First-principles data

amorphous HfO₂ with 6.7 OH groups/nm², surface O atom (bonded to 2 Hf, and to Ta of the adsorbate; 1.2 Å below the adsorbate-free surface's top heavy atom) beside the adsorbed product of the step O-H* + Ta(NMe2)5 → O-Ta(NMe2)4* + HNMe2, surface coverage 0.84 nm⁻²
functional: r²SCAN ΔSCF on r²SCAN+rVV10 geometries
remark: its lab check passed, but had no case like this; one small patch, and a learned potential made the glass; the product may have lower forms
O 1s core-level binding energy (CLBE, from the surface's pre-adsorption vacuum level, aligned to one measured peak): 534.69 eV
ΔEB(O 1s) relative to the substrate line: 0.34 eV
O 1s CLS in the initial-state approximation, relative to the substrate peak: 0.40 eV
final-state contribution to the O 1s core-level shift relative to the substrate peak: -0.06 eV

hydroxyl-terminated alpha-Al₂O₃(0001) with 5.1 terminal and 5.1 bridging OH groups per square nanometer, surface O atom (bonded to 3 Al; accepting an H bond from O; 2.4 Å below the adsorbate-free surface's top heavy atom) beside intact adsorbed pyridine, surface coverage 0.73 nm⁻²
functional: r²SCAN ΔSCF on r²SCAN+rVV10 geometries
remark: a bond of the surface opens
O 1s core-level binding energy (CLBE, from the surface's pre-adsorption vacuum level, aligned to one measured peak): 536.46 eV
ΔEB(O 1s) relative to the substrate line: -0.06 eV
O 1s CLS in the initial-state approximation, relative to the substrate peak: -0.23 eV
final-state contribution to the O 1s core-level shift relative to the substrate peak: 0.17 eV

amorphous SiO₂ with 4.1 OH groups/nm², surface O atom (bonded to Si, and to N of the adsorbate; 1.1 Å below the adsorbate-free surface's top heavy atom) beside adsorbed atomic N, surface coverage 0.69 nm⁻²
functional: PBEsol ΔSCF on r²SCAN+rVV10 geometries
remark: its lab check passed, but had no case like this; one small patch, and a learned potential made the glass; the surface is metastable, as it has a lower form; a bond of the surface opens
O 1s core-level binding energy (CLBE, from the surface's pre-adsorption vacuum level, aligned to one measured peak): 539.28 eV
ΔEB(O 1s) relative to the substrate line: 1.12 eV